DFT results

At the r2SCAN+rVV10 level, TiSbSe4 (space group C2/m) shows a plasma energy ħω_p of 2.69 eV, a root-mean-square Fermi velocity of 4.34 ×10⁵ m/s, a λ × ρ0 of 33.3 ×10⁻¹⁶ Ω m², a minimum plasma frequency of 1.23 eV, a largest principal value of ωp of 3.58 eV and a resistivity–mean free path product along the best axis of 21.7 ×10⁻¹⁶ Ω m².